{"formula": "O4VZn2", "sg": "P4122, #91", "xc": "DFT (r2SCAN)", "rigidity modulus [GPa]": 61, "Young's modulus of elasticity [GPa]": 164}
{"formula": "Tm6IO12", "sg": "R-3", "xc": "DFT (r2SCAN)", "ΔEf [eV/atom]": -3.27}
{"formula": "iron orthogermanate", "sg": "Fd-3m, #227", "xc": "r2SCAN+U", "ΔEf [eV/atom]": -1.72}
{"formula": "Hf2In3Zr3", "sg": "P63/mcm, #193", "case": "spin-paired calculation", "xc": "DFT (r2SCAN)", "ΔEf [eV/atom]": -0.29}